First-principles data

[B3LYP-D4/C-PCM] initial intermediate in aqueous-phase Si–Ge bond breaking by OH⁻ in the Si(OH)₂F–GeH₃ cluster model of SiGe, 3 further explicit waters, etchant at 1 mol/L, associative path; at this point: adduct: internuclear distance of the scissile Si–Ge bond to the leaving group = 2.402 angstrom
[LAK on r2SCAN geometries] β-Ga₂O₃:Pb (C2/m) with [Pb] = 1.6×10²¹ cm⁻³ (4.17% of the Ga sites), charge-neutral periodic doping, site bonded to 6 oxygen atoms, cell fixed to the undoped r2SCAN lattice, dopant site symmetry m, no spin-orbit interaction (remark: not checked against measurements; another form is close in energy, and other methods may prefer it): computed band center of the majority-spin Pb s states within the gap relative to E_VBM = 2.29 eV, computed bottom of the Pb s in-gap level in the majority-spin channel, referenced to the valence band maximum = 2.05 eV, computed upper edge of the majority-spin Pb s in-gap level relative to the VBM = 2.37 eV, occupation of the majority-spin Pb s level in the band gap = 100 %, share on Pb of the majority-spin Pb s level in the gap = 38 %
[RPBE//r2SCAN+rVV10] bare α-quartz SiO2(0001), closed by siloxane bridges, reaction Sn(NMe2)4 → Sn(NMe2)3* + NMe2* (dissociative adsorption), 1.44 nm² supercell (remark: not checked against measurements; another bond may react more easily; may be largely strain): reaction energy relative to the separated reactants = 4.59 eV
[RPBE//rev-vdW-DF2] the reaction Mo((CH3)3CN)2(N(CH3)2)2(g) + 2 SiH4(g) → MoSi2(s) + (CH3)3CNH2(g) + CH3C(CH2)CH3(g) + 2 CH3NCH2(g) + 9/2 H2(g) + 1/2 N2(g) (remark: this method missed its lab check, putting depositions too far uphill): ΔEel for the reaction = 0.06 eV, ΔG_rxn (200 °C, each gas at 1 bar) = -4.20 eV, ΔG_rxn (300 °C, each gas at 1 bar) = -4.99 eV, ΔG_rxn (400 °C, each gas at 1 bar) = -5.79 eV
[LAK on r2SCAN geometries] amorphous indium gallium zinc oxide with an atomic ratio of In:Ga:Zn = 1:2:1, Ga atom (bonded to 4 O; 3.21 Å from the defect) at interstitial H (charge -1; as H on metal; nearest metals Ga at 1.5 Å, Zn at 2.3 Å, Ga at 3.1 Å, Ga at 3.2 Å and Ga at 3.2 Å) (remark: such values missed their lab check; a learned potential made the glass; usually not the lowest form at this charge): ⁷¹Ga C_Q = 23.7 MHz
[LC-ωPBE] undercoordinated C atom with three Si neighbours near the interface of 4H-SiC/SiO₂ on the polar faces of the 4H-SiC, 0.8 Å into the 4H-SiC from interface 2, the C face, (000-1), of 4H-SiC against SiO2, total charge 0, reaction: C• + H2S → C-SH + H (remark: one path at one site in one model; the bonds that change differ from those named; the end is hardly a minimum; not checked against measurements): reverse energy barrier = 0.09 eV, reaction energy = 2.18 eV
[rev-vdW-DF2] CH₃N(CH)CH/Pt(111): nearest surface Pt distance from adsorbate C = 1.92 angstrom, longest intra-adsorbate C-H bond length = 1.10 angstrom, longest intra-adsorbate C-N bond length = 1.47 angstrom
[optB88-vdW//rev-vdW-DF2] reaction NiCp(NO)* → Ni(cyclo[CCHCHCHCH])(NO)* + H* on Al/Ni-terminated NiAl(110) precovered with 22.4 Ni per nm², supercell area of 0.94 nm² (remark: the same calculation in rev-vdW-DF2 missed its lab check on clean surfaces' barriers; the surface itself rearranges; the layer rearranges into a higher form than its reference, and a lower one may exist; it binds differently on the clean surface): ΔΔE_TS (covered − clean, each vs. gas phase) = -2.28 eV